Crystal, Symmetry, System, Theory, Remark, Result
C, Fd-3m, "Ge on C's site next to Mg on C's site, net spin 1 μB at charge +1 and 0 μB at charge 0", DD-r²SCAN, it has rearranged away from the named sites, configuration-coordinate difference ΔQ between the q = +1 and q = 0 equilibrium geometries 0.72 amu^½ Å; largest shift in atomic position between the relaxed +1 and 0 charge states 0.11 angstrom
the reaction Al(CH3)2Cl* → Al(CH3)Cl* + CH3* on Al-terminated RuAl(100) precovered with 1.9 dmbd per nm², -, "1.61 nm² cell, dmbd: 2,3-dimethylbutadiene", rev-vdW-DF2, -, "r(Al···C) of the scissile bond in the transition structure 3.64 angstrom; abs(ν_imag) at the TS, rigid slab 129 cm⁻¹; Bader charge on the adsorbate in the transition state (net) -0.42 e; ZPE(TS) − ZPE(reactant state) -0.05 eV"